At the r2SCAN+rVV10 level, a monoclinic AgBaScTe$_{3}$(001) slab [P2$_{1}$/m, No. 11] (Te termination above Te and Sc, from the bulk band edges) shows an electron affinity (EA) of 4.51 eV. According to r2SCAN+rVV10, Cs2PuAs2O6 [C2/m] has a hull distance of 84 meV per atom, a cohesive energy (E$_{coh}$) of 4.71 eV atom⁻¹, a crystal density of 5.57 g/cm^3 and an E$_{form}$ (SOC) of -2.132 eV atom⁻¹. According to HSE06, the S$_\text{O}$–Fe$_\text{Ga}$ pair in β-Ga$_{2}$O$_{3}$ [C2/m, No. 12] has a pair binding energy (positive if bound) for (Fe$_\text{Ga}$-S$_\text{O}$) (q = +2) from Fe$_\text{Ga}$ (q = 0) + S$_\text{O}$ (q = +2) of 0.07 eV, a pair binding energy (positive if bound) for (Fe$_\text{Ga}$-S$_\text{O}$) (q = 0) from Fe$_\text{Ga}$ (q = 0) + S$_\text{O}$ (q = 0) of 0.00 eV and a pair binding energy (positive if bound) for (Fe$_\text{Ga}$-S$_\text{O}$) (q = -1) from Fe$_\text{Ga}$ (q = -1) + S$_\text{O}$ (q = 0) of 0.18 eV. At the r2SCAN level, a tetragonal ErMn$_{2}$Si$_{2}$(001) slab [I4/mmm, No. 139] (Er termination above Si and, on the other side, Si termination above 2 Mn) shows an average surface energy of the two slab faces of 1.99 J m⁻² and an azimuthally averaged mean surface stress (tensile > 0) of -0.2 N/m. At the r2SCAN with HSE06 band edges level, Cu vacancy in Sr4Cu2O7 [P21/c] (in equilibrium with the phases into which the crystal would decompose) shows a ΔH$_{f}$ (E$_{F}$ = E$_{VBM}$ + E$_{g}$/2) of 2.39 eV. At the r2SCAN level, a neutral Cr vacancy in Cr2As [P4/nmm] (site 2a at 0.75 0.25 0, Cr-rich) shows a formation energy of the unrelaxed defect of 0.31 eV and a ΔM$_{tot}$ of 4.1 Bohr magnetons. At the r2SCAN with HSE06 band edges level, a Se$_\text{P}$ center in orthorhombic P$_{10}$Zn$_{7}$ [Fdd2, No. 43] (Wyckoff position 16b at (0.08, 0.25, 0.21), most favourable chemical potential limit for the defect) (remark: further charges may be stable) shows an E$_{f}$(q = +1, E$_{F}$ = E$_{VBM}$) of -0.81 eV and an E$_{f}$(q = 0, E$_{F}$ = E$_{VBM}$) of 1.28 eV. At the r2SCAN level, the (100) surface of V3S4 [C2/m] (ending in half a plane of V over S) shows an out-of-plane displacement of outer vanadium atoms (positive away from the slab centre) of -0.32 Å. According to r2SCAN with HSE06 band edges, Ti on Al's site in Al4SiO8 [C2/m] (site 4i at 0.24 0 0.64) has an emission linewidth at 300 K for hole capture by the 0 charge state of 0.77 eV. At the r2SCAN with HSE06 band edges level, a Li$_\text{Zn}$ center in O$_{4}$Sc$_{2}$Zn spinel shows a PL band width W(300 K) for electron capture by the 0 state of 0.64 eV. According to r2SCAN, a tetragonal CuF$_{6}$MgZn(001) slab [P4$_{2}$nm, No. 102] (ZnF$_{2}$ termination above MgF$_{2}$, from the bulk band edges) has an ionisation energy of 6.23 eV. According to r2SCAN, an orthorhombic CoSnY(001) slab [Pnma, No. 62] (Y termination above Sn) has an out-of-plane displacement of outer yttrium atoms (positive away from the slab centre) of -0.37 Å. According to r2SCAN+rVV10, an orthorhombic As$_{4}$Cd$_{2}$Sn(100) slab [Pnma, No. 62] (As termination above Cd$_{2}$SnAs) has an out-of-plane displacement of outer arsenic atoms (positive away from the slab centre) of -0.01 Å. According to r2SCAN, the (010) surface of Fe2Ni [Cmcm] (ending in FeNi over 2 Fe) has a γ$_{surf}$ of 2.35 J m⁻². At the r2SCAN level, an orthorhombic Ca$_{3}$O$_{7}$Ru$_{2}$(100) slab [Cmc2$_{1}$, No. 36] (O termination above Ca) shows a vacuum work function of 2.59 eV. At the r2SCAN level, an orthorhombic IrSi$_{2}$Y(100) slab [Immm, No. 71] (IrSi2Y termination above IrSi2Y) shows an out-of-plane displacement of outer silicon atoms (positive away from the slab centre) of 0.10 Å and an out-of-plane displacement of outer iridium atoms (positive away from the slab centre) of -0.12 Å. According to r2SCAN, Sn in dilute solid solution in β-NTa$_{2}$ (remark: it replaces Ta; with a chemical potential of -0.39 eV for the replaced atom) has a solution energy referenced to the solute's elemental chemical potential of 3.42 eV. According to r2SCAN with HSE06 band edges, an In$_\text{Zn}$ center in wurtzite SZn [P6$_{3}$mc, No. 186] (in the growth regime where the defect forms most readily) has a ΔH$_{f}$ (E$_{F}$ = E$_{VBM}$ + E$_{g}$/2) of 0.24 eV. At the r2SCAN+U level, a melilite-type Ba$_{2}$CoO$_{7}$Si$_{2}$(001) slab (2 Ba termination above 2 O) shows an out-of-plane displacement of outer barium atoms (positive away from the slab centre) of -0.38 Å. According to r2SCAN, TiP-type HfP [P63/mmc] has an atomic volume of 18.0 Å³/atom. At the HSE06 level, the H$_\text{i}$–Vac$_\text{Al}$ pair in alpha-Al$_{2}$O$_{3}$ (remark: another spin is within 0.1 eV) shows a total spin moment for q = 0 of 2 Bohr magnetons. According to HSE06, the Sc$_\text{Ga}$–Sc$_\text{Ga}$ pair in GaN has a total spin moment for q = 0 of 0 Bohr magnetons. At the r2SCAN level, a self-trapped hole in Ba2ZnMoO6 [Fm-3m] shows a polaron binding energy of 0.49 eV, a trap level above the valence band edge of 1.60 eV, an energy cost of the lattice distortion of 1.11 eV and a migration barrier of 0.19 eV. According to HSE06, a F$_\text{S}$ center in monoclinic CdCuGaS$_{3}$ [Cm, No. 8] (Wyckoff site 2a, x = 0.51, y = 0, z = 0.23) has a (0/+) thermodynamic transition level above the valence band edge of 1.39 eV and a (0/+) thermodynamic transition level below the conduction band edge of 0.02 eV.